1. dissociation of adsorbed CCO into adsorbed C2 and O on CHC-precovered Rh(211) (3.7 CHC per nm²), cell cross-section 1.07 nm^2: rev-vdW-DF2 (remark: this method missed its lab check on clean surfaces' barriers; the barrier may be too high, as the path starts above the reactants' lowest state; the layer rearranges into a higher form than its reference, and a lower one may exist) activation barrier from the adsorbed reactant 2.64 eV, reverse activation barrier from the separately adsorbed products 1.50 eV, energy of the transition state less that on the clean surface, both relative to the gas 1.21 eV
2. Ir(001) top electrode / P4mm BaTiO<sub>3</sub>(001) / SrO-terminated SrRuO<sub>3</sub>(001) bottom electrode stack under short-circuit conditions, 17 cation layers ending in TiO<sub>2</sub>, cubic perovskite SrRuO<sub>3</sub> and fcc Ir coherently strained to the film, ideal abrupt interfaces, single-domain, P ↓: RPBE on r²SCAN+rVV10 geometries (remark: not checked against measurements; sensitive to spin; a band edge is near the Fermi level in r2SCAN+rVV10, so carriers may spill into the film) out-of-plane electric field in the film (negative if it opposes the polarization) -0.9 MV/cm